According to DFT-r2SCAN, K4NiPdS4 (space group C2/m) (-1.2% biaxial strain in the (001) plane) has an elastic strain energy of 1.473 meV/atom and a mean in-plane normal stress in the tension-positive convention of -0.773 GPa.
At the r2SCAN+D3(BJ)-ATM level, LiH4PCO3 (space group P21/c) (-2.4% uniaxial strain along [010]) shows an elastic strain energy of 0.602 meV/atom and a stress along the uniaxial loading direction (positive for tension) of -0.808 GPa.